Calculated properties

compound; symmetry; functional; electrons per atom (filled shells, Br 4p); band centre from the valence band top (filled shells, Br 4p) [eV]
monoclinic TcRb2I4Br2; C2/m; r2SCAN+rVV10; 5.4; -2.21